Simulation summary

At the DFT (PBEsol) level, NaBe₂Zn₂P₃ (R-3m, No. 166) (R-3m order with 100% unlike pairs) shows a longitudinal speed of sound in a polycrystal of 5.502 km/s, a transverse speed of sound in a polycrystal of 2.960 km/s and an elastic Debye temperature of 387.8 K.
At the r2SCAN+SOC level, Ga₄Al₃P₄As₃ (Imm2, No. 44) shows a formation energy of -0.58 eV/atom.
At the mTASK level, Mg₆GeO₈ (Fm-3m, No. 225) (-0.8% biaxial strain in the (001) plane) shows a mean electron effective mass of 0.43 m_e.
At the EAM (force field) level, Ti₂AgAl₃ (P6₃/mmc, No. 194) (remark: doubtful: it relaxed to a cell whose proportions differ from the given one's by over 8%) shows a volume of 17.5 Å³/atom.